First-principles data

Task: estimate the DFT (r2SCAN) result for monoclinic CdAsP in #5.
Answer: minimum distance from Cd to its nearest neighbors 2.860 Å and longest Cd–X distance (X = first-shell neighbor) 2.981 Å

Q: What does PET-MAD-S 1.6 (machine-learned potential) give for orthorhombic Nb5Sb in #65?
A: The softest optical mode frequency at q = 0 (negative if unstable) is 89.09 cm-1.

Task: estimate the PET-OMAD-S+D3(BJ) (machine-learned potential) result for triclinic AlGaCaSe2TeS in #1 (remark: without LO-TO splitting).
Answer: highest phonon wavenumber at q = 0 (without LO–TO splitting) 452 cm-1

Task: estimate the DFT (PBEsol) result for trigonal SnTlCsF6 in #149 (remark: doubtful).
Answer: conduction-band effective mass 2.18 m₀

Q: What does hybrid DFT (HSE06) give for Mg4PdCu2 in R-3m?
A: The incompressibility is 60 GPa.

Task: estimate the hybrid DFT (HSE06) result for orthorhombic RuTiZrPb3O9 in #38 (under biaxial strain of +2.4% in the (100) plane).
Answer: magnetic moment 0.13 μB per atom

Task: estimate the PET-OMat-S (machine-learned potential) result for B4NAsSb2 in P3m1 (remark: without LO-TO splitting).
Answer: highest phonon wavenumber at q = 0 (without LO–TO splitting) 858 cm-1

Task: estimate the PET-OMAD-S (machine-learned potential) result for orthorhombic ordered Si0.5Ge0.25Sn0.25 in #25 (under biaxial strain of +4.5% in the (001) plane).
Answer: strain energy 27.61 meV atom⁻¹ and avg. in-plane stress (+ = tension) 3.897 GPa